HSE predicts that Fe2TeSeS2 (Pm) (under an applied pressure of 8 GPa) (remark: doubtful) has a computed energy gap of 0.43 eV.

HSE06+D3 gives SbAs3Se6 (P21/m) (under uniaxial strain of +1.6% in the [100] direction, other dimensions fixed) a computed energy gap of 0.95 eV.

r²SCAN predicts that Y6C2N (C2/m) (+3% biaxial strain in the (010) plane) has a computed energy gap of 0.00 eV.

HSEsol predicts that SnSiAs2 (I-42d) has a computed energy gap of 0.00 eV.

DFT-LDA predicts that Co4CuSe8 (F-43m) (+0.5% biaxial strain parallel to (111)) has a computed energy gap of 0.00 eV.

HSE predicts that In6AsP5 (P31m) has a computed energy gap of 1.28 eV.

evGW@r²SCAN predicts that ZnAl2SnN4 (Cm) has a computed energy gap of 3.18 eV.

HSE predicts that CuAgZnBr4 (P1) (ordered, space group P1, 50% unlike pairs) has a computed energy gap of 2.79 eV.